Calculations on a substitutional chromium impurity at the vanadium site in tetragonal zircon bismuth vanadium tetraoxide in I4$_1$/amd (1-in-6 replacement) with optB88-vdW yield a calculated HOMO-LUMO gap of 0.059 eV. Calculations on a neutral Ta vacancy (site 2 of 4) in Ta15Ru in Pm-3m (32-atom cell) with GGA-PBEsol yield a density of electronic states g(E) within roughly 0.4 eV on either side of the Fermi level of 1.106 states/eV per atom. With DFT-LDA, we obtain for tolovkite (IrSbS) in P213 (remark: doubtful: it includes the strain energy of another functional's geometry) a ΔE$_f$ of -0.6 eV per atom. With GGA-PBEsol, we obtain for a neutral vacant cadmium site (site 4 of 4) in Cd$_4$Zn$_2$S$_5$Se in P3m1 (36 atoms/cell) (remark: doubtful) a M$_{tot}$ per cell of 0.215 μB and a maximum local spin moment of 0.031 μB. With SCAN+rVV10, we obtain for a (001) slab of Pt$_2$Cu intermetallic in I4/mmm (slab thickness = 5.6 Å) a density of electronic states g(E) within roughly 0.2 eV on either side of the Fermi level of 1.768 states/eV per atom. Calculations on a (11-20) slab of platinum bismuth selenide PtBi$_2$Se in R-3m (slab thickness = 5.9 Å) with r²SCAN yield a surface energy of 0.6 J/m². Calculations on a substitutional germanium impurity at the silicon site in a sheet of silicon monophosphide (1-in-32 replacement) with GGA-PBEsol yield a VBM depth below vacuum of 6.0 eV. With DFT-LDA, we obtain for a neutral aluminum interstitial in Al$_6$PAs$_5$ in P-4m2 (48-atom supercell, referenced to the pure elements) (remark: doubtful: it includes the strain energy of another functional's geometry) a formation enthalpy of 3.2 eV.